Within DFT-PBEsol, Ba<sub>4</sub>In<sub>5</sub>GaSi<sub>2</sub> in Imm2 is found to have a density of states within about 0.4 eV of the Fermi level of 0.569 states/eV per atom and a highest zone-centre vibration of the computed cell of 262.5 cm⁻¹.
Within DFT-PBEsol, CoNiTe4 in P21/c is found to have a density of states within about 0.4 eV of the Fermi level of 0.616 states/eV per atom and an energy of mixing from NiTe2 and CoTe2 in the Pa-3 structure of -2.156 meV/atom.
Within HSE12s, Mg<sub>3</sub>Hf<sub>3</sub>NiPd<sub>5</sub> in Cmm2 (under 16 GPa pressure) is found to have a density of states within about 0.4 eV of the Fermi level of 0.458 states/eV per atom.
Within DFT-r2SCAN, ReSeS in P2/m is found to have a density of states within about 0.4 eV of the Fermi level of 0.324 states/eV per atom.
Pb<sub>2</sub>CGe in P3m1 was studied in HSEsol+SOC, where its density of states within about 0.4 eV of the Fermi level equals 0.174 states/eV per atom.
Within DFT-r2SCAN, HfAu<sub>4</sub>Zn in P-1 is found to have a density of states within about 0.4 eV of the Fermi level of 0.298 states/eV per atom.
9R-barium ruthenium trioxide (+5.4% shear, axes [1-100] and [11-20]) was studied in DFT-PBEsol, where its density of states within about 0.4 eV of the Fermi level equals 0.586 states/eV per atom, its energy relative to the unstrained cell equals 6.506 meV/atom and its shear stress equals 2.830 GPa.
LuScIn<sub>4</sub>S<sub>8</sub> in C2/m (biaxially strained by -1% in the (010) plane) was studied in SG4, where its density of states within about 0.4 eV of the Fermi level equals 0.385 states/eV per atom.
Within DFT-HSE06, Co<sub>2</sub>Al<sub>2</sub>SiGe in Imma is found to have a density of states within about 0.4 eV of the Fermi level of 0.238 states/eV per atom, a spin polarisation near the Fermi level of 10.70 %, a highest zone-centre vibration of the computed cell of 429.7 cm⁻¹ and a largest spin moment on one atom of 0.822 μB.
CdSbAs in R3m was studied in r2SCAN-L, where its density of states within about 0.4 eV of the Fermi level equals 0.393 states/eV per atom.
Within vdW-DF3-opt2, V<sub>3</sub>Te<sub>4</sub> in P6<sub>3</sub>/m is found to have a density of states within about 0.4 eV of the Fermi level of 0.744 states/eV per atom.
Within DFT-r2SCAN, Sc<sub>8</sub>Zr<sub>2</sub>LiZn in I4/mmm is found to have a density of states within about 0.4 eV of the Fermi level of 1.276 states/eV per atom.
Ti<sub>2</sub>Nb<sub>4</sub>NiRu<sub>5</sub> in I4/mmm was studied in DFT-PBEsol, where its density of states within about 0.4 eV of the Fermi level equals 0.827 states/eV per atom, its shear modulus (Hill average) equals 72.25 GPa, its Young's modulus (Hill average) equals 196.9 GPa, its highest zone-centre vibration of the computed cell equals 305.7 cm⁻¹, its Poisson's ratio (Hill average) equals 0.363 and its longitudinal speed of sound in a polycrystal equals 5.897 km/s.
Within LAK, Ga<sub>5</sub>Al<sub>3</sub>N<sub>7</sub>Sb in P3m1 is found to have a density of states within about 0.4 eV of the Fermi level of 0.067 states/eV per atom.
Y2Ag4Ga3Si in Amm2 was studied in DFT-r2SCAN, where its density of states within about 0.4 eV of the Fermi level equals 0.376 states/eV per atom, its highest zone-centre vibration of the computed cell equals 369.2 cm⁻¹ and its energy of mixing from YAg2Si2 and YAg2Ga2 in the I4/mmm structure equals -6.305 meV/atom.
TaNb<sub>2</sub>C<sub>3</sub> in P-6m2 was studied in DFT-HSE06, where its density of states within about 0.4 eV of the Fermi level equals 0.600 states/eV per atom.